Q: What does MS2 give for CuBr [P63mc]?
A: The total energy with respect to the Pa-3 structure is -20.30 meV atom⁻¹.

Q: What does PET-MAD-S 1.6 (machine-learned potential) give for PtBi2 (platinum dibismuthide) [P-3m1, #164] (started as C2/m)?
A: The total energy with respect to the Pa-3 structure is 58.92 meV atom⁻¹.

Q: What does GFN1-xTB (tight binding) give for RuO2 (ruthenium dioxide) [I4_1/amd, #141]?
A: The total energy with respect to the Pa-3 structure is 84.02 meV atom⁻¹.

Task: estimate the revPBE+D3(BJ) result for rutile magnesium fluoride.
Answer: total energy with respect to the Pa-3 structure -26.72 meV atom⁻¹

Task: estimate the LDA result for CuS2 [Pa-3] (started as Pbca) (remark: doubtful: it includes the strain energy of another functional's geometry).
Answer: total energy with respect to the Pa-3 structure -1.28 meV atom⁻¹

Q: What does PBE+D3(BJ) give for NiTe2 (nickel ditelluride) [P6_3/mmc, #194] (remark: doubtful)?
A: The total energy with respect to the Pa-3 structure is 95.09 meV atom⁻¹.

Q: What does r²SCAN give for rutile hafnium oxide (started as Imma)?
A: The total energy with respect to the Pa-3 structure is -114.8 meV atom⁻¹.